{"compound": "RuCoNi", "space_group": "P21/m, #11", "system": "ε_biax = +0.5% in the (100) plane", "method": "PBEsol", "volume [Å³ per atom]": 11.5}
{"compound": "MnTi2ZrO6", "space_group": "R3, #146", "method": "PET-OMat-S (machine-learned potential)", "elastic constant C44 [GPa]": 57.87, "Poisson's ratio (Hill average)": 0.346, "longitudinal speed of sound in a polycrystal [km/s]": 7.171, "transverse speed of sound in a polycrystal [km/s]": 3.482, "elastic Debye temperature [K]": 515.8}
{"compound": "Cs4HfZrI12", "space_group": "R-3m, #166", "method": "PET-OMat-S (machine-learned potential)", "volume [Å³ per atom]": 48.2}
{"compound": "BaSrHfNbO6", "space_group": "P4/nmm, #129", "method": "PBE", "formation energy [eV per atom]": -3.10}
{"compound": "ScCu2GaO4", "space_group": "P-3m1, #164", "system": "uniaxially strained by +0.8% along [0001]", "method": "HSE06", "theoretical band gap [eV]": 2.51}
{"compound": "Pt2Ge3", "space_group": "Pnma, #62", "system": "uniaxially strained by +1.6% along [001]", "method": "PBEsol", "volume [Å³ per atom]": 17.4}
{"compound": "TaTiC2", "space_group": "P4/mmm, #123", "system": "at 5 GPa", "method": "MACE-MPA-0 (machine-learned potential)", "volume [Å³ per atom]": 10.5}
{"compound": "Cs2RbAgF6", "space_group": "Fm-3m, #225", "method": "PBEsol", "volume [Å³ per atom]": 20.4}